compound; system; method; remark; result
a-InGaZnO4 at a low density of 5.24 g/cm³; "In atom (bonded to 5 O; 3.47 Å from the defect) at interstitial H (charge +1; as a hydroxyl; nearest metals In at 2.6 Å, In at 2.6 Å, In at 2.9 Å, Ga at 3.1 Å and In at 3.1 Å)"; HSE06 on r2SCAN geometries; "such values missed their lab check, which had only other elements; a learned potential made the glass"; ¹¹⁵In C_Q -304 MHz
In-Ga-O in the amorphous phase (In:Ga at. ratio 1:1); In atom (bonded to 6 O at 2.09 to 2.28 Å), quenched sample no. 4, free of defects; r²SCAN; "such values missed their lab check, which had only other elements; a learned potential made the glass"; "¹¹⁵In C_Q 228 MHz; quadrupolar asymmetry 0.63"
a-InGaZnO (In:Ga:Zn = 2:1:2); "In atom (bonded to 5 O; 3.89 Å from the defect) at an O vacancy holding one H (charge +1; as H on metal; the missing O was bonded to 3 In and 1 Ga; nearest metals Ga at 1.9 Å, In at 2.2 Å, In at 2.4 Å, In at 2.5 Å and Ga at 3.4 Å)"; LAK on r2SCAN geometries; "such values missed their lab check, which had only other elements; a learned potential made the glass"; ¹¹⁵In C_Q 265 MHz
a-InGaZnO (In:Ga:Zn = 4:1:1); "In atom (bonded to 6 O; 3.81 Å from the defect) at an O vacancy (charge +2; the missing O was bonded to 3 In and 1 Zn; nearest metals In at 2.4 Å, In at 2.6 Å, Zn at 2.6 Å, In at 2.7 Å and In at 3.3 Å)"; LAK on r2SCAN geometries; "such values missed their lab check, which had only other elements; a learned potential made the glass"; ¹¹⁵In C_Q 126 MHz
a-InGaZnO (In:Ga:Zn = 5:1:3); In atom (bonded to 6 O at 2.12 to 2.44 Å), quenched sample no. 2, free of defects; LAK on r2SCAN geometries; "such values missed their lab check, which had only other elements; a learned potential made the glass"; ¹¹⁵In C_Q -177 MHz
amorphous In-Ga-Zn oxide (In:Ga:Zn = 10:1:1); "In atom (bonded to 6 O; 2.52 Å from the defect) at an O vacancy holding two H (charge +2; as one H on metal and a hydroxyl; the missing O was bonded to 4 In; nearest metals In at 2.1 Å, In at 2.2 Å, In at 2.3 Å, In at 2.3 Å and In at 3.4 Å)"; r²SCAN; "such values missed their lab check, which had only other elements; a learned potential made the glass"; "¹¹⁵In C_Q 273 MHz; quadrupolar asymmetry 0.62"
amorphous In2O3; In atom (bonded to 5 O at 2.05 to 2.37 Å), quenched sample no. 4, free of defects; r²SCAN; "such values missed their lab check, which had only other elements; a learned potential made the glass"; "¹¹⁵In C_Q -325 MHz; quadrupolar asymmetry 0.68"
amorphous In-Zn oxide (In:Zn = 1:1); "In atom (bonded to 6 O; 3.39 Å from the defect) at an O vacancy holding two H (charge 0; as two H on metals; the missing O was bonded to 4 In; nearest metals In at 2.1 Å, In at 2.1 Å, In at 2.3 Å, In at 2.5 Å and In at 3.5 Å)"; HSE06 on r2SCAN geometries; "such values missed their lab check, which had only other elements; a learned potential made the glass; includes a lasting rearrangement of the glass"; ¹¹⁵In C_Q -274 MHz
amorphous In-Ga-Zn oxide (In:Ga:Zn = 3:1:2); "In atom (bonded to 5 O; 3.38 Å from the defect) at an O vacancy holding one H (charge +1; as H on metal; the missing O was bonded to 2 In, 1 Ga and 1 Zn; nearest metals Zn at 2.0 Å, In at 2.1 Å, Ga at 2.3 Å, In at 2.5 Å and Zn at 3.2 Å)"; HSE06 on r2SCAN geometries; "such values missed their lab check, which had only other elements; a learned potential made the glass"; ¹¹⁵In C_Q 120 MHz
a-InGaZnO (In:Ga:Zn = 2:1:1); "In atom (bonded to 5 O; 3.38 Å from the defect) at interstitial H (charge +1; as a hydroxyl; nearest metals In at 2.6 Å, Ga at 2.6 Å, In at 2.6 Å, Ga at 2.6 Å and In at 2.9 Å)"; r²SCAN; "such values missed their lab check, which had only other elements; a learned potential made the glass; includes a lasting rearrangement of the glass"; "¹¹⁵In C_Q 201 MHz; quadrupolar asymmetry 0.41"
a-InGaZnO (In:Ga:Zn = 1:1:2); "In atom (with a share of the trapped electrons; neighbours O at 2.20, 2.21, 2.31, 2.34 and 2.39 Å; nearest metal Zn at 2.95 Å; 2.98 Å from the defect) at interstitial H (charge -1; as a hydroxyl; nearest metals Zn at 2.4 Å, Zn at 2.4 Å, Zn at 2.5 Å, Ga at 2.8 Å and In at 3.0 Å)"; LAK on r2SCAN geometries; "such values missed their lab check, which had only other elements; a learned potential made the glass; it may ionize in a larger cell; metals trap two of the electrons, and in HSE06 such forms are almost never as stable as charge +1; the sign means little, as η is near 1"; "¹¹⁵In C_Q -137 MHz; quadrupolar asymmetry 0.87"
In-Zn-O in the amorphous phase (In:Zn at. ratio 1:3); In atom (bonded to 5 O at 2.09 to 2.23 Å), quenched sample no. 2, free of defects; r²SCAN; "such values missed their lab check, which had only other elements; a learned potential made the glass"; "¹¹⁵In C_Q 262 MHz; quadrupolar asymmetry 0.24"
amorphous In-Ga-Zn oxide (In:Ga:Zn = 4:2:3); "In atom (bonded to 5 O and 1 H; to 6 O without the defect; 2.05 Å from the defect) at an O vacancy holding two H (charge +2; as one H on metal and a hydroxyl; the missing O was bonded to 3 In; nearest metals In at 2.0 Å, In at 2.2 Å, In at 2.2 Å, Ga at 3.0 Å and Zn at 3.1 Å)"; LAK on r2SCAN geometries; "such values missed their lab check, which had only other elements; a learned potential made the glass"; ¹¹⁵In C_Q -296 MHz
a-InGaZnO (In:Ga:Zn = 1:1:4); "In atom (bonded to 5 O; 2.87 Å from the defect) at interstitial H (charge -1; as H on metal; nearest metals Zn at 1.6 Å, Zn at 1.8 Å, In at 2.9 Å, Zn at 3.0 Å and In at 3.3 Å)"; LAK on r2SCAN geometries; "such values missed their lab check, which had only other elements; a learned potential made the glass; usually not the lowest form at this charge"; ¹¹⁵In C_Q 269 MHz
amorphous In-Ga-Zn oxide (In:Ga:Zn = 2:2:1); "In atom (neighbours O at 2.02, 2.07, 2.09, 2.23 and 2.37 Å; nearest metal Ga at 3.28 Å; 2.66 Å from the defect) at interstitial H (charge +1; as a hydroxyl; nearest metals Ga at 2.4 Å, In at 2.6 Å, In at 2.7 Å, In at 3.0 Å and Ga at 3.3 Å)"; r²SCAN; "such values missed their lab check, which had only other elements; a learned potential made the glass; includes a lasting rearrangement of the glass"; "¹¹⁵In C_Q -305 MHz; quadrupolar asymmetry 0.87"
In-Zn-O in the amorphous phase (In:Zn at. ratio 2:1); "In atom (bonded to 5 O; 2.58 Å from the defect) at an O vacancy (charge +2; the missing O was bonded to 4 In; nearest metals In at 2.0 Å, In at 2.1 Å, In at 2.3 Å, In at 2.6 Å and In at 3.4 Å)"; HSE06 on r2SCAN geometries; "such values missed their lab check, which had only other elements; a learned potential made the glass; the sign means little, as η is near 1"; ¹¹⁵In C_Q -172 MHz